DFT results

Au3AsTe4 (I-42m), +2.25% biaxial strain in the (001) plane; HSE06; calculated band gap: 0.00 eV
KRbLaYTe4 (P2/m), +0.8% biaxial strain in the (001) plane; SOGGA; calculated band gap: 1.31 eV